Computed values

Compound; Symmetry; Method; Remark; Result
VRh; P4/mmm; PBEsol; -; "density of states N(E) averaged over approximately E_F ± 0.2 eV 1.079 states/eV per atom; average band velocity magnitude at E_F 4.435 10⁵ m/s"
V2Ni3; Cmcm; HSE03; -; theoretical electronic band gap 0.00 eV
MnPd₃Zn₄; P4/mmm; LDA; doubtful: it includes the strain energy of another functional's geometry; E_f -0.43 eV atom⁻¹
Co₂NiAl₂; R3m; EAM (force field); -; cell volume per atom 12.7 Å^3/atom